Simulation summary

the gas-phase dissociation S(OH) → S + OH by r²SCAN-D4//ωB97X-D3(BJ) (remark: not checked against measurements) → energy required to break the bond at T = 0 K 3.31 eV